- Ga2Al2ZnCdO8 (C2/m): HSE06@PBE theoretical bandgap energy 3.25 eV
- ZnMgO2 (P3m1), (11-20) surface plane, slab thickness = 4.9 Å: DFT (LDA) theoretical bandgap energy 2.12 eV [experiment: Mg0.5Zn0.5O (alloy): band gap 4.5 eV (film)]